DFT results

We ran DFT (PBE) on VNbCB in R3m (+1% uniaxial strain along [0001]) and found that its near-Fermi-level density of states (DOS, window half-width ≈ 0.2 eV) is 0.492 states/eV per atom, its mean magnitude of the group velocity on the Fermi surface is 3.599 10⁵ m/s, its E(ε) − E(0) is 0.937 meV per atom and its uniaxial stress (tension positive) is 3.309 GPa. We ran rSCAN on orthorhombic CdHg$_2$Se$_2$Te in Imm2 and found that its near-Fermi-level density of states (DOS, window half-width ≈ 0.2 eV) is 0.416 states/eV per atom. When orthorhombic Hf$_2$TiNbN$_4$ in Pmmm ((100) plane strained biaxially by -1%) is calculated with PW91, the near-Fermi-level density of states (DOS, window half-width ≈ 0.2 eV) is 0.383 states/eV per atom. When NbMo2CrN4 in P2/m is calculated with DFT-LDA, the near-Fermi-level density of states (DOS, window half-width ≈ 0.2 eV) is 0.554 states/eV per atom and the highest spin magnetic moment among all atomic sites is 0.000 μB. When orthorhombic Pt$_5$PdGe$_2$Si in Amm2 is calculated with DFT (PBEsol), the near-Fermi-level density of states (DOS, window half-width ≈ 0.2 eV) is 0.212 states/eV per atom. When rhombohedral VNbCN in R3m (fixed TaNbCN cell) is calculated with DFT (PBEsol), the near-Fermi-level density of states (DOS, window half-width ≈ 0.2 eV) is 0.482 states/eV per atom, the mean magnitude of the group velocity on the Fermi surface is 4.073 10⁵ m/s, the directionally averaged bare plasma frequency is 4.637 eV, the ω$_p$ (basal plane) is 5.194 eV, the intraband plasma frequency ω$_p$ (E ∥ c) is 3.247 eV and the directionally averaged resistivity–mean free path product is 10.24 10⁻¹⁶ Ω m². When cubic Zr$_4$C$_3$N in Pm$\bar{3}$m (fixed Ti$_4$C$_3$N cell) is calculated with DFT-LDA, the near-Fermi-level density of states (DOS, window half-width ≈ 0.2 eV) is 0.167 states/eV per atom. When rhombohedral ordered Sn$_{0.1}$Ge$_{0.9}$ in R3m (-2.4% strain applied along the [1$\bar{1}$00] axis) is calculated with DFT (PBEsol) (remark: doubtful: the k-mesh, or the interpolation on it, may be too coarse), the near-Fermi-level density of states (DOS, window half-width ≈ 0.2 eV) is 0.052 states/eV per atom. When Fe2AsBr in P-6m2 (pressure: 10 GPa) is calculated with DFT (PBE), the near-Fermi-level density of states (DOS, window half-width ≈ 0.2 eV) is 0.848 states/eV per atom, the mean magnitude of the group velocity on the Fermi surface is 2.411 10⁵ m/s, the spin polarization around the Fermi energy is -54.30 % and the highest spin magnetic moment among all atomic sites is 2.121 μB. We ran WC on Rb in Im-3m (+2% uniaxial strain along [001]) and found that its near-Fermi-level density of states (DOS, window half-width ≈ 0.2 eV) is 0.885 states/eV per atom and its mean magnitude of the group velocity on the Fermi surface is 7.313 10⁵ m/s. When monoclinic BaSrCd$_4$Si$_4$ in Cm ((001) plane strained biaxially by +3%) is calculated with DFT (PBEsol), the near-Fermi-level density of states (DOS, window half-width ≈ 0.2 eV) is 0.329 states/eV per atom, the E(ε) − E(0) is 14.36 meV per atom and the average in-plane normal stress (+ tensile, − compressive) is 3.239 GPa. We ran DFT-LDA on hexagonal MoRu in P$\bar{6}$m2 (+1% strain applied along the [11$\bar{2}$0] axis) and found that its near-Fermi-level density of states (DOS, window half-width ≈ 0.2 eV) is 0.916 states/eV per atom and its mean magnitude of the group velocity on the Fermi surface is 5.016 10⁵ m/s. We ran DFT (PBEsol) on NbN in Fm-3m and found that its near-Fermi-level density of states (DOS, window half-width ≈ 0.2 eV) is 0.441 states/eV per atom and its mean magnitude of the group velocity on the Fermi surface is 8.731 10⁵ m/s. When monoclinic HfTi$_2$NbN$_4$ in P2/m ([100]–[010] shear strain: +2.25%) is calculated with DFT (PBE), the near-Fermi-level density of states (DOS, window half-width ≈ 0.2 eV) is 0.436 states/eV per atom, the E(ε) − E(0) is 2.692 meV per atom and the shear stress σ$_s$ is 3.703 GPa. When trigonal AgInOS in P3m1 (4 GPa) is calculated with r2SCAN meta-GGA, the near-Fermi-level density of states (DOS, window half-width ≈ 0.2 eV) is 0.388 states/eV per atom and the mean magnitude of the group velocity on the Fermi surface is 2.708 10⁵ m/s. When monoclinic AgInSn in Cm is calculated with DFT (PBE), the near-Fermi-level density of states (DOS, window half-width ≈ 0.2 eV) is 0.433 states/eV per atom. We ran r2SCAN meta-GGA on B20 MnSi in P2$_1$3 and found that its near-Fermi-level density of states (DOS, window half-width ≈ 0.2 eV) is 0.394 states/eV per atom, its spin polarization around the Fermi energy is -4.40 % and its highest spin magnetic moment among all atomic sites is 2.152 μB. In the lab, it shows an ordered moment of 0.4 μB (B20, for Mn, approximate, helical ordered state). We ran r2SCAN meta-GGA on tetragonal Cs$_2$AuScI$_6$ in P4/mmm (fixed Cs$_2$AuAlI$_6$ cell) (remark: doubtful: the k-mesh, or the interpolation on it, may be too coarse) and found that its near-Fermi-level density of states (DOS, window half-width ≈ 0.2 eV) is 0.115 states/eV per atom. When cubic PdCuAuGe in F$\bar{4}$3m (5 GPa) is calculated with DFT (PBEsol), the near-Fermi-level density of states (DOS, window half-width ≈ 0.2 eV) is 0.302 states/eV per atom and the mean magnitude of the group velocity on the Fermi surface is 9.113 10⁵ m/s. We ran DFT (PBEsol) on trigonal Ti$_4$Al$_2$CN in P$\bar{3}$m1 (+2.25% equibiaxial strain in (0001), other strain components zero) and found that its near-Fermi-level density of states (DOS, window half-width ≈ 0.2 eV) is 0.430 states/eV per atom, its E(ε) − E(0) is 14.34 meV per atom and its average in-plane normal stress (+ tensile, − compressive) is 7.492 GPa. We ran DFT (PBEsol) on TiMoN2 in P63/mmc (+2% biaxial strain in the (0001) plane) and found that its near-Fermi-level density of states (DOS, window half-width ≈ 0.2 eV) is 0.625 states/eV per atom, its E(ε) − E(0) is 15.44 meV per atom and its average in-plane normal stress (+ tensile, − compressive) is 12.55 GPa. We ran DFT (PBE) on LiNiOS in R3m and found that its near-Fermi-level density of states (DOS, window half-width ≈ 0.2 eV) is 0.639 states/eV per atom and its mean magnitude of the group velocity on the Fermi surface is 2.569 10⁵ m/s. When PbCuH4 in P4/mmm is calculated with SCAN, the near-Fermi-level density of states (DOS, window half-width ≈ 0.2 eV) is 0.199 states/eV per atom. We ran PW91 on cubic NbMoCo$_4$ in F$\bar{4}$3m ((001) plane strained biaxially by -3.6%) and found that its near-Fermi-level density of states (DOS, window half-width ≈ 0.2 eV) is 1.656 states/eV per atom. When trigonal NbTi$_2$S$_6$ in P$\bar{3}$m1 (3 GPa) is calculated with vdW-DF-cx, the near-Fermi-level density of states (DOS, window half-width ≈ 0.2 eV) is 0.361 states/eV per atom. We ran WC on orthorhombic CoNi$_3$B$_2$ in Fmm2 (uniaxial [001] strain of +2%, laterally clamped) and found that its near-Fermi-level density of states (DOS, window half-width ≈ 0.2 eV) is 0.742 states/eV per atom, its spin polarization around the Fermi energy is -16.23 % and its highest spin magnetic moment among all atomic sites is 0.617 μB. When orthorhombic Ag$_3$Ni$_3$In$_2$Sb$_2$ in Pmm2 is calculated with LAK, the near-Fermi-level density of states (DOS, window half-width ≈ 0.2 eV) is 0.356 states/eV per atom. When orthorhombic Zr$_2$PtNi in Amm2 is calculated with DFT (PBE), the near-Fermi-level density of states (DOS, window half-width ≈ 0.2 eV) is 0.605 states/eV per atom and the mean magnitude of the group velocity on the Fermi surface is 3.474 10⁵ m/s. We ran DFT (PBE) on MnCu5 in P2/m (+1.5% uniaxial strain along [001]) and found that its near-Fermi-level density of states (DOS, window half-width ≈ 0.2 eV) is 0.457 states/eV per atom, its spin polarization around the Fermi energy is -32.44 %, its highest spin magnetic moment among all atomic sites is 3.378 μB, its E(ε) − E(0) is 1.440 meV per atom and its uniaxial stress (tension positive) is 2.792 GPa. We ran r2SCAN meta-GGA on fcc NbH$_2$ and found that its near-Fermi-level density of states (DOS, window half-width ≈ 0.2 eV) is 0.318 states/eV per atom and its mean magnitude of the group velocity on the Fermi surface is 5.632 10⁵ m/s. We ran DFT (PBEsol) on tetragonal CoCu$_2$ in I4/mmm ([001]–[100] shear strain: +3.6%) and found that its near-Fermi-level density of states (DOS, window half-width ≈ 0.2 eV) is 0.825 states/eV per atom, its mean magnitude of the group velocity on the Fermi surface is 3.523 10⁵ m/s, its spin polarization around the Fermi energy is -61.79 %, its highest spin magnetic moment among all atomic sites is 1.572 μB, its E(ε) − E(0) is 4.761 meV per atom and its shear stress σ$_s$ is 3.784 GPa. When B20 CoGe in P2$_1$3 is calculated with DFT (PBE), the near-Fermi-level density of states (DOS, window half-width ≈ 0.2 eV) is 0.376 states/eV per atom and the highest spin magnetic moment among all atomic sites is 0.000 μB.